First-principles data

Calculations on monoclinic PbIn2Br4 (space group C2/m, No. 12) with DFT-HSE06 yield a calculated lowest direct bandgap of 1.36 eV, a calculated band gap including spin-orbit coupling of 1.17 eV and a calculated minimum direct band gap with spin-orbit coupling of 1.17 eV. Calculations on tetragonal barium hydride iodide (space group P4/nmm, No. 129) with DFT-HSE06 yield a calculated lowest direct bandgap of 3.58 eV, a calculated band gap including spin-orbit coupling of 3.46 eV and a calculated minimum direct band gap with spin-orbit coupling of 3.46 eV.